First-principles data

a near-interface Ga dangling bond backed by three N, SiO2 on the polar faces of Al0.25Ga0.75N (0.6 Å into the Al0.25Ga0.75N from interface 1, the metal face, (0001), of Al0.25Ga0.75N against SiO2, total charge +1, reaction: Ga-H + H on an anion → bare Ga + H2) was studied in HISS (remark: one path at one site in one model; the reactants have a lower arrangement; not checked against measurements), where its energy of the initial state relative to the neutral dangling bond alone, H2 in the gas and a hole at the valence edge of Al0.25Ga0.75N equals -3.75 eV.